{"formula": "Si(111) surface capped with one H per outermost atom and then modified by adding HF at an areal density of 1.7 nm⁻²", "case": "recoil ejection of Si from the surface, kick along the outward normal to the Si atom and not to its ligands, which has 1 Si-Si, 2 Si-F and 1 Si-H bonds to the surface or its ligands and lies 0.65 Å below the highest atom, 1.15 nm² cell at 0 K", "xc": "r2SCAN molecular dynamics", "remark": "not checked against measurements", "estimated residual outward kinetic energy of SiHF2 after escape, for a recoil energy of 5.359 eV [eV]": 0.71, "estimated residual outward kinetic energy of SiHF2 after escape, for a recoil energy of 6.918 eV [eV]": 1.76, "estimated residual outward kinetic energy of SiHF2 after escape, for a recoil energy of 11.53 eV [eV]": 3.73, "estimated residual outward kinetic energy of SiHF2 after escape, for a recoil energy of 15.8 eV [eV]": 4.58, "estimated residual outward kinetic energy of SiH after escape, for a recoil energy of 21.75 eV [eV]": 6.40}